DFT results

The (100) surface of KAuBr3 (space group C2/m) (21.5 Å film) was studied in HISS, where its calculated smallest direct gap equals 1.457 eV.

BaI2O6 (space group C2/c) was studied in HSE06 hybrid DFT, where its calculated smallest direct gap equals 5.185 eV.

Within LDA (VWN), ZrSeHI (space group R3m) is found to have a calculated smallest direct gap of 1.787 eV.

CdFrI<sub>3</sub>(110) surface (space group C2/m) (17.4 Å film) was studied in HISS+SOC, where its calculated smallest direct gap equals 4.006 eV.

the Sr₂AgO₂Br(112̄0) surface (space group #166) (film thickness 8.0 Å) was studied in HSE06 hybrid DFT, where its calculated smallest direct gap equals 3.417 eV.

CuIrS<sub>2</sub> (space group R-3m) was studied in HSE06 hybrid DFT, where its calculated smallest direct gap equals 2.357 eV.

Within HSE06+D3, an isolated sheet of I<sub>2</sub>NbSSe (space group P-1) (1 layer) is found to have a calculated smallest direct gap of 2.466 eV.

HgS<sub>3</sub>Zn<sub>2</sub>(100) surface (space group Imm2) (7.8 Å film) was studied in HSE06 hybrid DFT, where its calculated smallest direct gap equals 2.718 eV.

CaO<sub>2</sub>Zn(10-10) surface (space group P3<sub>1</sub>21) (15.7 Å film) was studied in HISS, where its calculated smallest direct gap equals 4.484 eV.

AgCl<sub>6</sub>CuTl<sub>2</sub>(100) surface (space group I4/mmm) (6.9 Å film) was studied in r2SCAN meta-GGA, where its calculated smallest direct gap equals 0.525 eV.

Within HSE06 hybrid DFT, scheelite-type lutetium orthovanadate(101) surface (13.5 Å film) is found to have a calculated smallest direct gap of 4.542 eV. As measured, bulk LuVO4 (I41/amd) has a band gap of 3.8 eV (single crystal).

Within HISS, AgBaF<sub>5</sub>(100) surface (space group P-1) (8.3 Å film) is found to have a calculated smallest direct gap of 3.689 eV.